Computed values

At the optB88-vdW level, tetragonal CuSnO2 in No. 99 shows a heat of formation of -1.1 eV atom⁻¹. According to EAM (force field), monoclinic FePd2Co in No. 10 has a B0 of 185 GPa.